DFT results

Calculations on Ti$_{4}$ON$_{4}$ in I4/m, #87 (wavelength: 555, thickness: 200) with PBEsol, from the optical spectrum yield a plasma frequency ω$_{p}$ of the free electrons of 4.58 eV. Calculations on the (211) face of LiTe$_{3}$ in Im-3m, #229 with r2SCAN+rVV10 yield a workfunction of 4.77 eV. Calculations on Nd$_{2}$BeO$_{3}$ in Immm, #71 with DFT-PBEsol yield an elastic shear modulus of 95 GPa and a Young's modulus (Y) of 239 GPa. Calculations on NaBaP in P-62m with r2SCAN+rVV10 yield a magnetic moment per atom of 0.00 μB/atom. With r2SCANh, we obtain for YMg$_{3}$Sb$_{5}$Se$_{6}$S$_{6}$ in Cm, #8 an E$_{form}$ of -0.91 eV/atom. Calculations on the (111) face of Cs$_{4}$Te$_{3}$S$_{3}$ in P2$_{1}$/m, #11 with r2SCAN+rVV10 yield a surface energy σ of 0.27 J/m2. With DFT-r2SCAN, we obtain for Sr$_{3}$SnS$_{4}$ in R-3m, #166 a cell volume per atom of 27.0 A^3/atom. With a model fitted to full electron-phonon transport (PBEsol, on bands fitted to HSE06's), we obtain for InSiSe3 in R-3 (carriers: electrons) a maximum n-type power factor (direction-averaged, from a model fitted to full matrix elements) of 6.2 μW/(cm K²). Calculations on TlYO3 in P63cm with DFT-r2SCAN yield a magnetic moment per atom of 0.00 μB/atom. With DFT-r2SCAN, we obtain for ZnHf2Se4 in Fd-3m a minimum principal-axis plasma energy ħω_p,min of 3.06 eV, a second-highest principal plasma energy divided by the highest of 1, a flat-surface absorptance averaged over the solar spectrum of 60 %, a T$_{vis}$ (daylight, 10 nm thick film) of 82 %, a −Re(ε)/Im(ε) at a wavelength of 633 nm of 0.00 and a reflectivity at 633 nm of 10 %. Calculations on ScTi$_{3}$Zn$_{4}$ in Im-3m, #229 with DFT-PBEsol yield an E$_{form}$ of -0.22 eV/atom. With DFT-r2SCAN, we obtain for BiTa$_{3}$S$_{6}$ in P6$_{3}$/mcm, #193 an E$_{form}$ of -1.01 eV/atom.